[rSCAN] Cl₄LiNa₃ [Pm3̄m] (remark: doubtful: it includes the strain energy of another functional's geometry): excess enthalpy over a mechanical mixture of Fm3̄m NaCl and Fm3̄m LiCl = 23.93 meV/atom